Simulation summary

optB88-vdW//rev-vdW-DF2 gives the surface reaction Si2H6(ads) → SiH3SiH2(ads) + H(ads) on Ni/Si-terminated NiSi(111) initially covered with PF3 at 2.6 per nm² (surface cell area 1.16 nm²) (remark: the same calculation in rev-vdW-DF2 missed its lab check on clean surfaces' barriers; the layer rearranges into a higher form than its reference, and a lower one may exist; it binds differently on the clean surface; the clean surface's value is doubtful) an ETS(covered) − ETS(clean), both relative to the gas phase of 0.44 eV. HSE06 ΔSCF predicts that an added Sn atom (bonded to 6 O at 1.98 to 2.21 Å; 2.7 Å into the amorphous InGaZnO4 from the interface) at Sn on Ga's site with added H (charge +2; 2.0 Å into the amorphous InGaZnO4 from the interface) in a stack of a-Al2O3/a-InGaZnO4 stack (remark: atoms' shifts narrowly missed their lab check; one small model of the interface; includes a wider rearrangement of the stack) has a Sn 3d5/2 photoelectron binding energy Eb (from the a-InGaZnO4 valence-band top, scale anchored to one experimental line) of 484.55 eV. HSE predicts that a Na dopant on an Al site (NaAl) in α-aluminum(III) oxide (charge 0, spin 1, about C1 symmetry, nucleus: O with 4 Al at 1.84 to 2.05 Å, 2.77 Å from the atom with the most spin) has a ¹⁷O hyperfine coupling (Axx + Ayy + Azz)/3 of -1.66 MHz, a ¹⁷O dipolar hyperfine coupling T (A∥ = a_iso + 2T) of -1.75 MHz, a ¹⁷O quadrupolar coupling constant CQ of 1.65 MHz, an EFG asymmetry parameter η of 0.47, a Voronoi spin population of the atom of 0.021 electrons and a s-orbital spin population in the atom's PAW sphere of 0.001 electrons. ωB97M-V//r²SCAN+rVV10 gives C2H6 adsorbed on bare β-Si3N4(0001) (coverage 0.67 per nm², reacted: split into C2H5 (on Si) and H (on N), 1 C-H bond opened) (remark: not checked against measurements; the surface is metastable, as it has a lower form; other products may be lower) a reactive chemisorption energy, gas-phase reference (negative = exothermic) of -2.08 eV.